Calculated properties

## monoclinic RbPd(SO$_4$)$_2$ in C2/m, monoclinic
HSE06 results
theoretical smallest valence-to-conduction band separation at the same k-point: 2.20 eV

## Gd2TiO5 in P21/c
r2SCAN results
theoretical electronic band gap: 4.37 eV

## rhombohedral Ba$_2$Mg$_3$Al in R$\bar{3}$m, rhombohedral
r2SCAN results
modulus of the magnesium nuclear quadrupole coupling e²Qq/h: 0.913 MHz
highest nuclear quadrupole resonance frequency of magnesium: 0.251 MHz
electric field gradient V$_{zz}$ at Al: 1.57 ×10²¹ V/m²
Al quadrupolar asymmetry parameter η$_Q$: 0.00
modulus of the aluminum nuclear quadrupole coupling e²Qq/h: 5.58 MHz
highest nuclear quadrupole resonance frequency of aluminum: 1.67 MHz

## tetragonal Ta$_3$S$_2$ in I4/mmm, tetragonal
r²SCAN+rVV10 results
C11: 345 GPa
C12: 109 GPa
C13: 21.8 GPa
C33: 50.5 GPa
C44: 33.8 GPa
C66: 138 GPa

## tetragonal Fe$_5$Ga$_2$Si in I4/mmm, tetragonal
r2SCAN results
shortest Fe–Fe distance: 2.56 Å
distance between the nearest iron and silicon atoms: 2.56 Å
shortest Ga–Ga distance: 2.57 Å

## Pd2InAl in P4/mmm
r2SCAN results
C11: 193 GPa
C12: 127 GPa
C13: 122 GPa
C33: 184 GPa
C44: 60.0 GPa
C66: 59.2 GPa

## cubic Fr$_2$AgSbBr$_6$ in Fm$\bar{3}$m, cubic
r²SCAN+rVV10 results
average Bader charge of Fr: 0.87 e
average Bader charge of Ag: 0.55 e
average Bader charge of Sb: 1.39 e
average Bader charge of Br: -0.61 e

## weberite-type Ag2MgCrF7 in Imma
r²SCAN+U results
energy separation to the next valence band of the same spin: 0.00 eV